| Crystal | Symmetry | System | Theory | Result |
|---|---|---|---|---|
| tetragonal AlFe2Si | P4/mmm | Co at the Fe position, 1 in 16 | DFT (r2SCAN) | substitution energy -0.85 eV |
| Ba2CdZnO2S2 | P3m1 | - | DFT (r2SCAN) | hole mass (harmonic mean over directions) 0.742 m_e |
| orthorhombic InPd4Sb3 | Imm2 | - | PET-MAD-S 1.6 (machine-learned potential) | volume 20.5 Å³ per atom |
| tetragonal Al4PdY5 | P4/mmm | neutral Y-on-Al antisite (8-fold site), 40-atom cell, from the pure elements | DFT (r2SCAN) | formation energy 1.63 eV |
| ScNbB3 | Cmcm | (001) surface, 6.2 Å film | DFT (r2SCAN) | density of states within about 0.2 eV of the Fermi level 0.473 states/eV per atom |
| Heusler Co2GeMn | - | As at the Co position, 6.25% As | r2SCAN+rVV10 | density of states within about 0.4 eV of the Fermi level 0.359 states/eV per atom; spin polarisation near the Fermi level 39.04 %; net spin moment of the cell 42.11 μB; largest spin moment on one atom 3.345 μB |
| cubic Ag3InSe4Ti | P-43m | - | rMS-RPBEl | hole mass (harmonic mean over directions) 0.644 m_e |
| tetragonal CuTiZr | P4/nmm | - | DFT-LDA | calculated band gap 0.00 eV |
| Ti4MoIr3 | Fmmm | - | DFT (PBEsol) | volume 14.6 Å³ per atom |
| Ba2SrCaS4 | P2/m | - | hybrid DFT (HSE06) | calculated widest gap near the Fermi level 3.117 eV; calculated gap between filled and empty levels 3.117 eV |
| orthorhombic Co5FeZr6 | Cmmm | (010) slab, 13.3 Å film | HISS | density of states within about 0.2 eV of the Fermi level 0.392 states/eV per atom; spin polarisation near the Fermi level 11.52 %; largest spin moment on one atom 2.224 μB |
| tetragonal Cr3N4Nb4W | P4mm | - | DFT (r2SCAN) | lattice constant a 3.029 Å; lattice constant c 14.97 Å |